DFT results

orthorhombic CaZrO₃, Zr antisite on the Ca site by r²SCAN with HSE06 band edges (remark: further charges may be stable) -> N_unpaired (q = +2) 0.00, N_unpaired (q = +1) 1, N_unpaired (q = 0) 0.00
C₁₂H₁₀O₂PbS₂ (P2₁/c) by DFT-HSE06 -> calculated monolayer band gap 1.86 eV
HfZrO4, N migration by the interstitial mechanism, ordered ferroelectric, charge +3 by DFT-HSE06 (remark: this method missed its lab check) -> migration energy barrier in the [1 -1 0] direction 1.22 eV
Bi2AsS2 (C2/m), neutral S vacancy, site 4i at 0.33 0 0.42, S-rich by r²SCAN+rVV10 -> E_f 1.67 eV